Computed values

## Ti₃NbC₄ in R-3m, rhombohedral
r2SCAN-L results
cell volume per atom: 10.5 Å3/atom

## SiGe in P63mc
GGA-PBEsol results
cell volume per atom: 21.2 Å3/atom

## Ti₃WZn₂ in P4/mmm, tetragonal
BLYP results
computed band gap Eg: 0.00 eV

## Mo₂Al in P-3m1, trigonal
HSE results
remark: without LO-TO splitting
top zone-centre optical mode: 314 cm⁻¹